DFT results

r²SCAN run on Fe interstitial in a-Si₃N₄, charge +3, mean over cells' lowest sites (remark: a learned potential made the glass; charge or spin leaves the guest in some cells; the guest binds to a flaw of the glass in some cells) finished: Bader partial charge of iron = 1.52 e, net spin magnetization = 4.5 μB
r²SCAN run on W2C in P-31m, interstitial Fe finished: partial charge on iron from Bader analysis = -0.26 e, local magnetic moment on Fe = 0 μB, V_rel = 9.5 Å^3, shortest Fe-C interatomic distance = 2.07 Å, shortest Fe-W interatomic distance = 2.37 Å